First-principles data

| crystal | symmetry | system | functional | work function [eV] |
|---|---|---|---|---|
| Sn4CuAuNi2(10-10) slab | P-3m1, no. 164 | 3.5 Å thick | PBEsol | 4.4 |